First-principles data

crystal; space group; case; method; remark; result
Ca1 Cd1 S4 Zn2; Amm2; +1.5% strain along [100], no Poisson relaxation; r²SCAN; without LO-TO splitting; ω_max(Γ) 315 1/cm
Cd1 S1 Se2 Zn2; Cc; -; MS-B86bl; -; electron band mass 0.12 m₀
calcium thioaluminate (CaAl2S4); I422; -; mTASK; -; electron band mass 0.66 m₀
InGaB2N4; R3m; -; HSE; -; calculated energy band gap 1.93 eV